{"formula": "initially clean w-ZnO(10-10) with 11.9 × 10¹⁴ adsorbed H atoms/cm²", "case": "removal of one surface atom as H2O(g), lateral cell area of 1.34 nm²", "xc": "r2SCAN+rVV10", "remark": "not checked against measurements; a rebuilt layer, which a real surface needn't reach; an upper bound", "removal energy of the most easily removed site found, with surface species providing any ligands [eV]": 2.26}
{"formula": "a Si vacancy with added 3 H near the interface of Si2N2O on Si(001)", "case": "3.5 Å into the Si from interface 1", "xc": "r2SCAN", "remark": "one site in one model; a nearby site is lower; a lower state of another sort isn't counted; a broken-symmetry spin state; includes a wider rearrangement of the stack; not checked against measurements", "binding energy relative to 3 atomic H (positive if bound), E_F = E_VBM + E_g of Si [eV]": 9.93}
{"formula": "ZB InP", "case": "Sn substituting for In adjacent to Mg substituting for In, q = 0", "xc": "r2SCAN", "In Bader charge averaged over 3 atoms located 5.5 Å from the center of the defect [e]": 0.82, "net Bader charge of one indium atom located 6.2 Å from the centre of the defect [e]": 0.82, "net Bader charge of one indium atom located 6.3 Å from the centre of the defect [e]": 0.82}
{"formula": "CHCHCCH(O)CH₂CH₂CCH/Rh(100)", "xc": "rev-vdW-DF2", "net QTAIM charge on the adsorbate [e]": -1.08, "work-function difference between the surface with and without the adsorbate, one adsorbate per 1.16 nm² [eV]": -0.91, "maximum harmonic vibrational wavenumber of the adsorbate [cm-1]": 2978}
{"formula": "GaF₃(01-12) surface at its five-coordinated site", "case": "ligand transfer F* + SiCl3(CH3) → Cl* + SiFCl2(CH3), which hands Cl to a top Ga atom (originally bonded to 5 F), lateral cell area of 2.01 nm²", "xc": "r2SCAN+rVV10", "remark": "this method missed its lab check on barriers; a more strongly bound state lies off this path; the ligand ends on another atom", "overall activation barrier including product desorption (maximum energy increase from any state to a subsequent one) [eV]": 0.74}
{"formula": "TaNBr₄* decomposition to TaBr₄* + N* on the N termination of ε-TaN(10-11)", "xc": "rev-vdW-DF2", "remark": "this method puts whole depositions too far uphill", "reaction energy relative to isolated adsorbed species, without coadsorbate interactions [eV]": 0.29}
{"formula": "metathesis reaction Co(CH₂CHCH₂)(CO)₃ + TiCl₄ → CoCl(CO)₃ + Ti(CH₂CHCH₂)Cl₃ in the gas phase", "xc": "ωB97X-D3(BJ)", "r(Co–Cl) for the bond formed in the first product [angstrom]": 2.15, "Mayer bond order between the newly bonded Co and Cl atoms in the first product": 0.94, "Hirshfeld charge of Co in the first product [e]": 0.06, "distance between the newly bonded Ti and C atoms in the second product [angstrom]": 2.15, "Mayer bond order of the new Ti-C bond in the second product": 1.73, "Hirshfeld charge at the Ti center of the second product [e]": 0.38}
{"formula": "H_i near the amorphous-SiO₂/β-Ga₂O₃(-201) heterointerface", "case": "d = 5.9 Å from interface 2 into a-SiO₂, bonding: 1 O (q = +1), 1 Si (q = -1)", "xc": "TASK", "remark": "one site in one model; a metastable level in HSE06; includes a wider rearrangement of the stack; not converged with the cell's size; the same calculation in HSE06 missed its lab check", "(0/-1) charge-state transition level above the valence-band edge of β-Ga₂O₃ [eV]": 1.12}
{"formula": "4H-CSi", "sg": "P6₃mc", "case": "Mg substituting for Si adjacent to Mg substituting for Si, 4H polytype, charge 0, spin 2, on the hexagonal site of Si and the quasi-cubic site of Si, about C1 symmetry, nucleus: Mg with 4 C at 2.06 to 2.13 Å, part of the defect, 2.06 Å from the atom with the most spin", "xc": "DD-PBE0 on HSE06 geometries", "remark": "a state with opposed spins is lower; the ground state is unsure", "e²qQ/h for ²⁵Mg [MHz]": -6.13, "net unpaired spin inside the atomic Voronoi polyhedron [electrons]": 0.129}
{"formula": "gaseous SnH3(NHMe)", "case": "name: trihydrido(methylamido)tin", "xc": "G0W0@ωB97X-D3(BJ)//ωB97X-D3(BJ)", "remark": "not checked against measurements", "BE of occupied level 8 (levels counted from the highest, degeneracies grouped) [eV]": 17.3, "BE of occupied level 9 (levels counted from the highest, degeneracies grouped) [eV]": 21.6, "BE of occupied level 10 (levels counted from the highest, degeneracies grouped) [eV]": 26.8}
{"formula": "manganese at a Σ13 (510)[001] symmetrical tilt grain boundary in body-centered cubic molybdenum", "case": "substitutional (Mo replaced), solute loading 3.95 atoms per nm²", "xc": "r2SCAN + Landauer transport", "remark": "this method missed its lab check on pure metals' clean boundaries; the functionals differ widely on the added resistance; what a magnetic solute adds depends strongly on the functional; the functionals differ on the solute's moment; may not be converged", "spin-up RA product [fΩ m²]": 1.65, "specific resistance for spin-down electrons [fΩ m²]": 1.25}
{"formula": "AlCTa₂", "sg": "P6₃/mmc", "case": "Ti substituting for Al", "xc": "r2SCAN", "atomic magnetic moment of titanium [μB]": 0.33, "Ω_rel [Å^3]": 3.4, "shortest Ti-Ta interatomic distance [angstrom]": 2.88, "shortest Ti-Al interatomic distance [angstrom]": 3.02}